KLi2F3 (I4/mmm); DFT-LDA; energy of formation: -3.03 eV per atom
MnFe2Ga3 (Cmmm); r²SCAN; energy of formation: -0.16 eV per atom